Simulation summary

## Pd5 Sn1 in Cmme, no. 67
r2SCAN meta-GGA results
formation energy: -0.4 eV/atom

## CaAuInGa in C2/m
HSEsol+SOC results
calculated band gap: 0.0 eV

## PtPdAl in Pnma, Si substituting for Al, 1 in 8
r2SCAN meta-GGA results
unit cell dimension a: 5.415 Å
lattice constant b: 4.065 Å
length of lattice vector c: 7.860 Å
⟨d⟩ from the doped site to its 10 NNs: 2.636 Å
volume change per atom: -0.252 %

## Ca4Cd3Ag in Im-3m
HSE06 hybrid DFT results
V/N: 28 A^3/atom

## Bi2 Pd1 in Fm-3m, no. 225, Pd<sub>Bi</sub><sup>0</sup>, 24-atom simulation cell
DFT-LDA results
density of states within about 0.4 eV of the Fermi energy: 0.461 states/eV per atom

## CuAuF5 in C2/c, O substituting for F (next to 1 Au), 1 in 20
r2SCAN+D3(BJ) results
unit cell dimension a: 6.755 Å
lattice constant b: 8.073 Å
length of lattice vector c: 6.808 Å
average distance from the impurity site to its closest neighbour: 1.911 Å
volume change per atom: -1.342 %

## Cr2Al in P-3m1, (10-10) surface, 7.0 Å film
HSE06 hybrid DFT results
density of states within about 0.2 eV of the Fermi energy: 0.588 states/eV per atom

## Tl4InBr5 in I4/m, (110) surface, 7.3 Å film
SCAN+rVV10 results
remark: doubtful: it includes the strain energy of another functional's geometry
surface energy: 0.2 J/m²

## chalcopyrite ZnSiAs2 in I-42d, Br substituting for As, 1 in 16
PET-OMAD-S (machine-learned potential) results
energy of substitution: 1.2 eV

## TiVO4 in I-4m2
AM05 results
magnetization M: 0.2 μB per atom

## Ag6 Al4 Cu1 Ni5 in Fmm2, no. 42
MACE-MPA-0 (machine-learned potential) results
bulk modulus B: 120 GPa

## cubic perovskite BaMoO3 in Pm-3m, K substituting for Ba, 12.5% K
DFT (PBEsol) results
remark: doubtful
density of states within about 0.4 eV of the Fermi energy: 0.350 states/eV per atom